Relaxed structures from a DFT study of interstitial Cu near the interface of amorphous HfO2 on amorphous In3GaZn2O8

They can include metastable forms and reference structures, such as a clean host or a free molecule. Learned potentials proposed many of the starting structures, and made any amorphous part.

A periodic cell (CuGa10Hf40In30O160Zn20, net moment 1 μB), relaxed in r2SCAN:
261
Lattice="11 0 0 0 11 0 0 0 26.6804" pbc="T T T"
O 4.334 5.714 0.28
In 1.698 9.294 0.258
O 4.925 0.067 0.511
Cu 6.747 6.844 0.548
Ga 0.811 4.094 0.73
O 3.431 8.256 0.664
O 10.47 5.462 0.879
In 9.615 1.848 0.952
Zn 4.942 1.908 1.097
O 0.318 7.832 1.132
O 7.073 5.146 1.325
O 7.506 9.686 1.469
In 9.756 9.422 1.815
O 0.511 2.683 1.939
O 1.929 5.077 1.937
In 4.652 9.586 1.936
O 0.774 10.252 1.905
In 3.658 6.516 2.047
Zn 7.229 0.457 2.236
O 8.874 7.468 2.325
In 1.743 1.038 2.366
In 8.866 5.278 2.364
Ga 0.716 6.469 2.39
O 9.261 0.418 2.493
O 3.498 2.209 2.453
Zn 5.94 4.122 2.483
O 6.316 2.247 2.557
Zn 7.072 8.141 2.603
O 9.068 3.205 2.768
O 5.17 7.755 2.928
O 3.095 10.481 3.096
O 2.112 7.35 3.241
Zn 2.995 3.873 3.327
O 4.598 5.061 3.433
O 5.805 10.681 3.484
O 10.593 5.77 3.681
Zn 4.373 0.966 3.821
In 1.594 9.217 3.856
Zn 7.709 2.439 3.989
In 10.932 3.517 4.013
O 10.408 9.165 3.979
O 0.668 1.358 4.278
O 7.863 5.62 4.263
In 9.938 0.163 4.566
In 9.289 7.383 4.578
O 7.246 8.162 4.649
In 5.653 6.558 4.738
O 1.855 3.883 4.863
O 7.983 0.702 4.959
In 6.61 9.973 5.347
O 3.531 1.377 5.461
O 7.01 3.096 5.702
O 9.745 3.669 5.691
O 3.798 6.866 5.799
Ga 8.046 4.66 5.874
O 1.867 9.136 5.914
In 1.561 1.373 6.236
In 2.569 5.218 6.303
O 6.281 5.507 6.387
O 4.739 9.688 6.382
O 10.727 0.112 6.54
O 9.814 7.976 6.507
Ga 3.392 8.417 6.687
Ga 4.238 0.416 6.879
Zn 5.46 3.557 6.895
In 7.62 1.435 6.989
Zn 0.251 9.2 6.974
O 7.476 10.344 7.211
O 5.556 1.543 7.436
O 8.745 5.345 7.482
O 0.949 5.587 7.486
O 3.786 4.166 7.556
In 10.512 4.024 7.71
O 2.7 0.381 7.854
Ga 9.097 7.103 7.92
O 0.847 2.359 7.955
O 9.065 2.328 8.122
Zn 6.449 6.015 8.2
O 2.992 8.086 8.497
In 10.336 0.599 8.582
O 6.337 4.029 8.805
O 7.509 7.601 8.752
O 0.513 9.748 8.875
Zn 1.367 6.704 9.025
In 7.023 9.712 9.12
O 10.348 7.046 9.273
Zn 5.401 1.306 9.442
Zn 2.092 2.073 9.41
In 2.619 9.963 9.473
In 4.342 4.439 9.601
O 4.901 10.386 9.61
O 7.269 1.145 9.721
O 9.071 10.04 9.743
In 8.008 3.343 9.791
O 10.022 4.263 9.828
O 5.332 6.376 9.79
O 3.982 2.437 9.921
O 2.664 5.65 10.199
Ga 10.501 8.795 10.28
O 10.439 1.24 10.531
In 3.742 7.381 10.648
O 1.254 7.901 10.749
O 2.279 0.532 10.753
Ga 9.771 5.934 10.795
In 6.981 7.082 11.063
O 1.642 3.026 11.2
O 7.978 5.275 11.178
O 6.575 9.102 11.152
In 8.553 0.567 11.266
O 9.138 7.681 11.35
In 10.603 3.069 11.639
O 3.453 9.162 11.602
Ga 5.085 10.135 11.587
O 8.483 2.695 11.794
Zn 0.749 0.393 11.872
In 3.55 1.956 11.966
O 4.043 4.097 12.087
In 2.036 4.868 12.085
O 10.818 9.696 12.082
O 5.412 0.901 12.234
O 10.857 5.273 12.184
O 5.239 6.833 12.471
In 1.369 8.35 12.795
Zn 8.09 4.254 12.919
O 8.046 10.675 13.032
In 9.13 8.8 13.129
O 10.793 1.512 13.166
Ga 4.979 5.166 13.215
O 2.264 6.495 13.44
O 2.593 0.994 13.573
O 5.177 9.859 13.656
O 6.405 4.171 13.754
O 1.213 3.911 13.939
O 10.686 7.574 13.94
Zn 5.812 8.036 13.947
O 7.669 7.653 13.997
Hf 6.358 0.416 14.192
Zn 3.373 10.375 14.35
O 9.257 4.646 14.404
Hf 0.072 5.655 14.386
Zn 9.78 0.724 14.698
Hf 1.177 2.051 14.685
O 2.248 8.78 14.713
O 4.333 5.317 14.975
O 5.221 1.953 15.053
O 8.075 0.428 15.385
Hf 3.123 6.964 15.374
O 0.479 10.947 15.376
Zn 8.31 6.714 15.506
O 10.429 2.425 15.683
Hf 5.841 3.916 15.72
O 4.888 7.982 15.662
O 1.528 5.841 15.944
O 5.839 10.768 16.146
O 2.482 2.409 16.203
O 7.509 2.819 16.338
O 10.03 5.987 16.265
O 3.112 10.754 16.298
Hf 9.273 3.9 16.403
O 6.985 5.455 16.356
Hf 1.368 9.743 16.64
Hf 4.354 1.238 16.809
O 7.659 7.956 17.005
Hf 5.825 8.943 17.168
Hf 7.805 0.938 17.3
O 4.701 3.429 17.316
O 2.529 7.834 17.316
O 10.821 8.308 17.365
O 0.128 4.108 17.603
O 9.502 10.688 17.631
Hf 0.64 6.437 17.685
Hf 2.011 3.326 17.889
O 8.626 4.638 18.213
O 5.955 1.286 18.278
O 9.238 2.066 18.259
Hf 7.087 6.024 18.32
Hf 9.048 8.816 18.298
O 5.324 7.387 18.397
O 4.516 9.896 18.517
O 7.245 10.041 18.496
O 1.307 10.66 18.464
O 3.375 1.905 18.647
O 2.205 5.167 18.73
O 0.903 2.124 19.101
Hf 10.497 0.552 19.209
Hf 3.595 8.142 19.295
Hf 5.254 3.007 19.395
Hf 10.052 3.657 19.42
O 5.997 4.833 19.354
O 10.685 5.852 19.508
O 8.371 7.184 19.456
O 1.47 7.695 19.713
Hf 2.527 0.66 20.043
O 10.015 9.48 19.98
Hf 5.938 10.71 20.019
O 6.84 2.422 20.469
Hf 1.544 5.752 20.62
O 3.638 6.606 20.627
O 4.539 1.04 20.687
O 9.841 1.917 20.694
O 8.738 4.487 20.744
O 2.751 9.683 20.686
O 5.155 9.058 20.911
O 0.668 0.166 20.983
O 0.501 3.971 21.029
O 4.294 3.681 21.096
Hf 9.314 6.335 21.112
Hf 0.724 9.066 21.149
O 7.378 10.681 21.376
O 2.322 1.907 21.681
O 0.122 6.956 21.876
Hf 7.506 3.437 21.965
Hf 0.34 2.11 22.055
Hf 4.447 5.485 22.139
O 8.038 7.597 22.052
O 6.451 5.169 22.367
O 2.307 5.606 22.499
Hf 3.945 9.124 22.539
Hf 4.164 2.15 22.608
Hf 8.24 9.505 22.624
O 1.99 8.552 22.773
O 10.25 9.38 22.77
O 4.205 0.036 23.066
O 8.897 5.371 23.104
O 6.217 2.313 23.233
O 8.947 2.562 23.224
O 4.828 7.33 23.243
O 4.091 4.068 23.582
O 0.616 0.649 23.702
Hf 1.388 6.855 23.742
O 0.485 3.208 23.793
Hf 7.303 6.57 23.777
O 7.324 8.624 24.241
O 8.651 10.874 24.246
O 3.251 1.875 24.527
Hf 9.784 4.124 24.474
Hf 7.555 1.638 24.64
Hf 10.549 10.228 24.664
O 10.978 5.864 24.826
O 3.799 9.174 24.766
O 6.17 0.134 24.932
O 5.829 5.799 25.002
O 2.816 6.276 25.01
Hf 4.13 0.108 25.196
O 0.611 8.447 25.195
Hf 1.205 1.834 25.282
O 8.079 3.463 25.41
Hf 3.808 4.289 25.541
O 8.438 6.374 25.522
Hf 4.483 7.372 25.511
Hf 7.353 9.845 26.053
O 2.319 0.199 26.236
O 10.794 0.562 26.18
O 10.609 3.133 26.188
Zn 6.696 4.456 26.223
Hf 10.157 7.088 26.214
O 9.341 9.092 26.235
O 5.237 3.106 26.313
O 2.15 3.487 26.277
O 5.984 8.395 26.514
O 7.923 0.956 26.636

A periodic cell (CuGa10Hf40In30O160Zn20, charge +1), relaxed in r2SCAN:
261
Lattice="11 0 0 0 11 0 0 0 26.6804" pbc="T T T"
O 4.34 5.729 0.293
In 1.692 9.304 0.251
O 4.976 0.062 0.53
Cu 6.725 6.838 0.561
Ga 0.814 4.096 0.731
O 3.417 8.263 0.684
O 10.473 5.462 0.89
In 9.618 1.846 0.951
Zn 4.948 1.907 1.1
O 0.311 7.835 1.14
O 7.078 5.146 1.33
O 7.513 9.674 1.486
In 9.747 9.419 1.812
O 0.526 2.685 1.949
O 1.931 5.077 1.942
In 4.661 9.575 1.932
O 0.766 10.243 1.919
In 3.648 6.523 2.054
Zn 7.218 0.465 2.199
In 1.762 1.027 2.301
O 8.877 7.462 2.349
In 8.869 5.271 2.369
Ga 0.709 6.466 2.39
O 9.259 0.421 2.494
O 3.507 2.202 2.458
Zn 5.933 4.123 2.468
O 6.327 2.256 2.558
Zn 7.071 8.128 2.607
O 9.079 3.198 2.772
O 5.167 7.752 2.943
O 3.095 10.476 3.078
Zn 2.998 3.869 3.314
O 2.1 7.347 3.25
O 4.601 5.059 3.432
O 5.806 10.686 3.484
O 10.593 5.762 3.685
Zn 4.354 0.944 3.829
In 1.583 9.223 3.83
Zn 7.713 2.428 3.988
In 10.949 3.504 4.007
O 10.398 9.17 3.982
O 0.69 1.335 4.263
O 7.867 5.614 4.265
In 9.942 0.172 4.552
In 9.287 7.378 4.574
In 5.652 6.552 4.742
O 7.242 8.157 4.655
O 1.864 3.891 4.849
O 7.988 0.695 4.961
In 6.608 9.973 5.337
O 3.53 1.36 5.473
O 7.017 3.085 5.703
O 9.754 3.642 5.677
O 3.791 6.863 5.786
Ga 8.052 4.645 5.869
O 1.861 9.153 5.886
In 1.562 1.322 6.232
In 2.574 5.21 6.303
O 6.284 5.501 6.382
O 4.735 9.681 6.36
O 10.715 0.1 6.526
O 9.82 7.955 6.496
Ga 3.379 8.42 6.667
Ga 4.24 0.4 6.896
Zn 5.468 3.545 6.901
In 7.621 1.423 6.997
Zn 0.248 9.189 6.961
O 7.467 10.332 7.199
O 5.559 1.533 7.429
O 8.762 5.329 7.464
O 0.954 5.572 7.479
O 3.797 4.168 7.552
In 10.522 4.005 7.701
O 2.695 0.343 7.853
O 0.857 2.338 7.935
Ga 9.105 7.084 7.915
O 9.076 2.317 8.108
Zn 6.441 6.007 8.199
O 2.978 8.074 8.466
In 10.338 0.587 8.579
O 7.515 7.585 8.733
O 6.342 4.023 8.798
O 0.502 9.737 8.855
Zn 1.379 6.702 9.017
In 7.021 9.69 9.109
O 10.359 7.036 9.265
Zn 5.408 1.298 9.45
Zn 2.089 2.051 9.404
In 2.61 9.925 9.486
In 4.342 4.429 9.606
O 4.917 10.376 9.588
O 7.28 1.15 9.702
O 9.065 10.034 9.727
In 8.014 3.337 9.785
O 10.024 4.251 9.814
O 5.332 6.368 9.789
O 3.98 2.425 9.906
O 2.663 5.646 10.196
Ga 10.496 8.79 10.271
O 10.44 1.231 10.524
O 2.274 0.516 10.741
In 3.751 7.353 10.689
O 1.269 7.924 10.733
Ga 9.774 5.922 10.786
In 6.983 7.067 11.072
O 6.579 9.086 11.14
O 1.643 3.015 11.187
O 7.981 5.263 11.168
In 8.553 0.561 11.259
O 9.14 7.672 11.336
In 10.604 3.059 11.64
O 3.467 9.161 11.579
Ga 5.096 10.129 11.577
O 8.485 2.687 11.786
Zn 0.751 0.385 11.875
In 3.548 1.945 11.957
O 4.047 4.09 12.068
In 2.034 4.852 12.085
O 10.808 9.689 12.07
O 5.414 0.895 12.214
O 10.858 5.263 12.172
O 5.231 6.824 12.466
In 1.353 8.34 12.793
Zn 8.087 4.241 12.916
O 8.037 10.665 13.018
In 9.12 8.791 13.12
O 10.79 1.503 13.163
Ga 4.973 5.154 13.213
O 2.273 6.493 13.42
O 2.588 0.985 13.562
O 5.176 9.856 13.647
O 6.401 4.163 13.748
O 1.209 3.902 13.93
O 10.675 7.561 13.927
Zn 5.808 8.032 13.948
O 7.661 7.63 13.974
Hf 6.356 0.412 14.192
Zn 3.37 10.369 14.349
O 9.255 4.632 14.399
Hf 0.063 5.643 14.382
Zn 9.78 0.72 14.704
Hf 1.176 2.041 14.687
O 2.243 8.774 14.702
O 5.215 1.946 15.048
O 4.327 5.311 14.969
O 8.073 0.416 15.379
Hf 3.118 6.96 15.37
O 0.481 10.945 15.375
Zn 8.3 6.71 15.502
O 10.429 2.422 15.682
Hf 5.838 3.909 15.717
O 4.883 7.979 15.659
O 1.52 5.839 15.934
O 5.837 10.765 16.146
O 2.48 2.405 16.203
O 7.506 2.808 16.332
O 10.022 5.98 16.259
O 3.11 10.748 16.296
Hf 9.267 3.894 16.405
O 6.982 5.446 16.355
Hf 1.365 9.739 16.645
Hf 4.351 1.235 16.809
O 7.653 7.952 17.001
Hf 5.819 8.938 17.17
Hf 7.8 0.93 17.298
O 4.705 3.421 17.315
O 2.522 7.83 17.312
O 10.815 8.302 17.364
O 0.12 4.105 17.606
O 9.497 10.684 17.632
Hf 0.633 6.43 17.679
Hf 2.002 3.321 17.89
O 8.62 4.633 18.216
O 5.952 1.281 18.282
O 9.231 2.062 18.262
Hf 7.08 6.019 18.321
Hf 9.043 8.812 18.297
O 5.317 7.382 18.396
O 4.51 9.891 18.521
O 7.239 10.034 18.497
O 1.302 10.657 18.467
O 3.372 1.904 18.65
O 2.197 5.163 18.73
O 0.897 2.121 19.107
Hf 10.49 0.549 19.213
Hf 3.59 8.136 19.297
Hf 5.25 3.002 19.397
Hf 10.044 3.654 19.423
O 5.992 4.828 19.36
O 10.68 5.851 19.511
O 8.361 7.181 19.459
O 1.467 7.693 19.718
Hf 2.521 0.658 20.044
O 10.012 9.475 19.98
Hf 5.933 10.706 20.02
O 6.832 2.416 20.478
Hf 1.538 5.749 20.62
O 3.633 6.6 20.631
O 4.532 1.034 20.695
O 9.835 1.916 20.701
O 2.744 9.682 20.693
O 8.734 4.487 20.753
O 5.146 9.055 20.92
O 0.661 0.165 20.989
O 0.497 3.967 21.035
O 4.294 3.677 21.107
Hf 9.307 6.338 21.11
Hf 0.717 9.064 21.15
O 7.371 10.677 21.381
O 2.319 1.904 21.688
O 0.115 6.956 21.881
Hf 7.497 3.438 21.968
Hf 0.339 2.111 22.055
Hf 4.439 5.48 22.142
O 8.032 7.596 22.066
O 6.444 5.174 22.378
O 2.301 5.604 22.505
Hf 3.933 9.132 22.541
Hf 4.158 2.145 22.613
Hf 8.224 9.505 22.635
O 1.98 8.555 22.782
O 10.235 9.383 22.778
O 4.208 0.035 23.085
O 8.892 5.367 23.116
O 6.212 2.318 23.25
O 8.934 2.564 23.237
O 4.802 7.34 23.262
O 4.083 4.065 23.593
O 0.626 0.639 23.721
Hf 1.384 6.854 23.739
O 0.477 3.2 23.804
Hf 7.302 6.567 23.784
O 7.308 8.622 24.259
O 8.638 10.874 24.262
O 3.24 1.863 24.537
Hf 9.779 4.122 24.479
Hf 7.549 1.643 24.647
Hf 10.538 10.228 24.663
O 10.976 5.865 24.834
O 3.764 9.188 24.798
O 6.163 0.138 24.943
O 5.821 5.803 25.01
O 2.808 6.279 25.027
Hf 4.132 0.113 25.216
O 0.608 8.456 25.206
Hf 1.208 1.836 25.29
O 8.088 3.453 25.44
Hf 3.808 4.303 25.548
O 8.434 6.369 25.535
Hf 4.471 7.38 25.509
Hf 7.34 9.842 26.063
O 10.81 0.549 26.196
O 10.613 3.129 26.202
Zn 6.7 4.463 26.218
Hf 10.154 7.087 26.218
O 9.333 9.09 26.25
O 2.353 0.25 26.345
O 5.235 3.118 26.332
O 2.153 3.494 26.282
O 5.967 8.398 26.545
O 7.918 0.949 26.661

A periodic cell (CuGa10Hf40In30O160Zn20, charge +1), relaxed in r2SCAN:
261
Lattice="11 0 0 0 11 0 0 0 26.6804" pbc="T T T"
O 4.336 5.739 0.297
In 1.683 9.312 0.255
O 4.978 0.074 0.525
Cu 6.74 6.851 0.547
Ga 0.808 4.107 0.732
O 3.411 8.273 0.681
O 10.467 5.47 0.891
In 9.609 1.859 0.955
Zn 4.944 1.914 1.113
O 0.302 7.847 1.145
O 7.083 5.156 1.322
O 7.497 9.69 1.488
In 9.726 9.427 1.81
O 1.927 5.093 1.932
In 4.66 9.588 1.925
O 0.745 10.262 1.912
O 0.519 2.697 1.951
In 3.64 6.538 2.058
Zn 7.208 0.48 2.215
In 1.753 1.043 2.303
O 8.86 7.463 2.332
In 8.864 5.275 2.376
Ga 0.7 6.472 2.391
O 9.244 0.432 2.49
O 3.505 2.208 2.47
O 6.338 2.278 2.549
Zn 5.929 4.139 2.454
Zn 7.06 8.132 2.6
O 9.077 3.206 2.779
O 5.16 7.767 2.938
O 3.082 10.485 3.053
O 2.085 7.363 3.246
Zn 3.001 3.884 3.305
O 4.603 5.073 3.425
O 5.786 10.705 3.483
O 10.581 5.776 3.687
In 1.546 9.243 3.789
Zn 4.317 0.933 3.853
Zn 7.699 2.459 3.999
In 10.949 3.508 4.019
O 10.36 9.178 3.971
O 0.68 1.332 4.27
O 7.857 5.621 4.276
In 9.916 0.185 4.543
In 9.271 7.385 4.574
O 7.234 8.172 4.646
In 5.644 6.565 4.742
O 1.859 3.941 4.82
O 7.964 0.715 4.959
In 6.592 9.985 5.33
O 3.5 1.344 5.499
O 7.003 3.11 5.719
O 9.743 3.643 5.677
O 3.758 6.891 5.728
O 1.831 9.262 5.837
Ga 8.046 4.662 5.89
In 1.538 1.211 6.251
In 2.562 5.237 6.289
O 4.723 9.691 6.345
O 6.285 5.549 6.402
O 10.661 0.081 6.521
O 9.814 7.93 6.505
Ga 3.331 8.454 6.599
Ga 4.231 0.397 6.924
Zn 5.463 3.568 6.92
In 7.607 1.43 6.999
Zn 0.236 9.175 6.959
O 7.45 10.337 7.196
O 5.545 1.549 7.432
O 3.797 4.218 7.548
O 8.771 5.304 7.489
O 0.955 5.554 7.495
In 10.538 3.984 7.698
O 2.699 0.306 7.901
O 0.846 2.289 7.934
Ga 9.111 7.053 7.931
O 9.067 2.323 8.107
Zn 6.347 6.054 8.224
O 2.872 8.074 8.342
In 10.313 0.582 8.576
O 6.311 4.067 8.817
O 7.512 7.568 8.751
O 0.469 9.746 8.843
Zn 1.437 6.733 9.001
In 7.004 9.677 9.101
O 10.378 7.032 9.276
Zn 5.397 1.302 9.449
Zn 2.11 1.96 9.377
In 2.602 9.808 9.53
In 4.298 4.455 9.607
O 4.944 10.371 9.593
O 7.27 1.187 9.694
O 9.036 10.032 9.73
In 7.998 3.36 9.771
O 10.031 4.243 9.816
O 3.97 2.434 9.899
O 5.266 6.415 9.853
O 2.628 5.655 10.244
Ga 10.485 8.798 10.259
O 10.424 1.205 10.528
O 2.289 0.462 10.742
O 1.301 8.019 10.714
Ga 9.787 5.914 10.784
In 7 7.071 11.03
In 3.743 7.216 11.084
In 8.518 0.561 11.249
O 1.643 2.971 11.201
O 7.991 5.261 11.17
O 6.624 9.097 11.171
O 9.153 7.665 11.342
In 10.593 3.038 11.602
O 3.513 9.164 11.614
Ga 5.127 10.128 11.57
O 8.478 2.687 11.774
Zn 0.752 0.387 11.863
In 3.549 1.923 11.943
O 4.051 4.085 12.079
In 2.019 4.802 12.117
O 10.792 9.699 12.085
O 5.423 0.893 12.223
O 10.856 5.249 12.186
O 5.369 6.781 12.543
In 1.338 8.357 12.793
Zn 8.053 4.219 12.906
O 8.055 10.695 13.039
In 9.127 8.801 13.115
O 10.808 1.518 13.16
O 2.568 6.598 13.206
Ga 4.979 5.114 13.254
O 2.599 0.992 13.571
O 5.2 9.859 13.674
O 6.394 4.107 13.787
O 10.705 7.517 13.892
O 1.224 3.938 13.965
Zn 5.864 8.053 13.987
O 7.713 7.685 14.055
Hf 6.362 0.422 14.207
Zn 3.378 10.368 14.334
O 9.195 4.606 14.418
Hf 10.974 5.601 14.385
Zn 9.777 0.727 14.68
Hf 1.18 2.04 14.69
O 2.233 8.775 14.692
O 4.315 5.296 14.996
O 5.202 1.935 15.081
Hf 3.144 6.987 15.341
O 8.081 0.433 15.393
O 0.484 10.955 15.379
Zn 8.286 6.705 15.554
O 10.43 2.433 15.669
O 4.898 7.98 15.675
Hf 5.821 3.898 15.757
O 1.491 5.921 15.842
O 2.474 2.383 16.217
O 5.86 10.765 16.172
O 10 5.957 16.269
O 3.12 10.723 16.29
O 7.485 2.804 16.371
Hf 9.252 3.868 16.433
O 6.957 5.446 16.383
Hf 1.366 9.74 16.648
Hf 4.349 1.207 16.833
O 7.652 7.946 17.037
Hf 5.827 8.942 17.194
Hf 7.8 0.92 17.312
O 4.67 3.419 17.344
O 2.531 7.828 17.302
O 10.817 8.293 17.362
O 0.146 4.112 17.593
O 9.499 10.681 17.645
Hf 0.65 6.421 17.655
Hf 2.03 3.315 17.9
O 9.253 2.075 18.24
O 8.625 4.637 18.231
O 5.954 1.278 18.301
Hf 7.077 6.02 18.346
Hf 9.053 8.807 18.315
O 5.319 7.386 18.417
O 4.51 9.902 18.529
O 7.245 10.032 18.518
O 1.307 10.658 18.469
O 3.374 1.882 18.663
O 2.204 5.181 18.709
O 0.907 2.127 19.11
Hf 10.5 0.556 19.213
Hf 3.589 8.143 19.305
Hf 5.249 2.996 19.416
Hf 10.063 3.664 19.424
O 5.992 4.823 19.375
O 10.689 5.858 19.504
O 8.364 7.182 19.477
O 1.476 7.705 19.72
O 10.018 9.477 19.99
Hf 5.938 10.713 20.038
Hf 2.525 0.657 20.064
O 6.84 2.42 20.485
Hf 1.545 5.76 20.613
O 3.635 6.601 20.631
O 4.537 1.043 20.71
O 9.842 1.924 20.692
O 2.748 9.686 20.704
O 8.751 4.486 20.76
O 5.149 9.063 20.93
O 0.661 0.169 20.994
O 0.51 3.974 21.032
O 4.286 3.681 21.113
Hf 9.315 6.339 21.118
Hf 0.72 9.067 21.159
O 7.379 10.688 21.391
O 2.318 1.907 21.699
O 0.121 6.962 21.879
Hf 7.502 3.448 21.972
Hf 0.337 2.117 22.06
O 8.039 7.598 22.072
Hf 4.437 5.487 22.15
O 6.443 5.181 22.378
O 2.3 5.612 22.504
Hf 4.159 2.154 22.626
Hf 3.935 9.137 22.553
Hf 8.228 9.507 22.64
O 1.981 8.56 22.791
O 10.239 9.384 22.784
O 4.205 0.043 23.09
O 8.889 5.372 23.119
O 8.942 2.568 23.233
O 6.214 2.329 23.25
O 4.803 7.343 23.264
O 4.083 4.073 23.6
O 0.622 0.648 23.722
Hf 1.384 6.857 23.744
O 0.479 3.21 23.805
Hf 7.298 6.575 23.787
O 7.303 8.631 24.259
O 8.639 10.879 24.261
O 3.24 1.871 24.544
Hf 9.78 4.129 24.481
Hf 7.552 1.647 24.644
Hf 10.537 10.236 24.669
O 10.971 5.874 24.837
O 3.768 9.194 24.799
O 6.162 0.147 24.937
O 5.818 5.809 25.013
O 2.806 6.284 25.029
Hf 4.13 0.121 25.221
O 0.603 8.462 25.21
Hf 1.205 1.844 25.294
O 8.084 3.462 25.431
O 8.428 6.382 25.536
Hf 4.469 7.386 25.517
Hf 3.805 4.311 25.557
Hf 7.334 9.855 26.065
O 10.806 0.56 26.197
O 10.608 3.136 26.204
Zn 6.696 4.464 26.219
Hf 10.149 7.096 26.223
O 2.348 0.254 26.344
O 5.228 3.128 26.344
O 2.148 3.499 26.287
O 9.325 9.101 26.252
O 5.962 8.409 26.545
O 7.918 0.96 26.652
